r²SCAN gives a Gd dopant on an Al site in corundum (Al2O3) (neutral) an on-site force constant of Gd along the softest direction of 15.9 eV/Å², an on-site force constant of Gd along the intermediate principal axis of 35.2 eV/Å² and an on-site spring constant k_max of gadolinium in the direction of greatest stiffness of 35.2 eV/Å².